DFT results

Mg4HgPbSe4Te2 (space group Cm), +1.5% biaxial strain in the (010) plane; DFT (PBEsol); volume 30.6 Å³ per atom
intermetallic CuIr7 (space group Fm-3m), (001)-plane biaxial strain: -1%; GFN1-xTB (tight binding); volume 14.8 Å³ per atom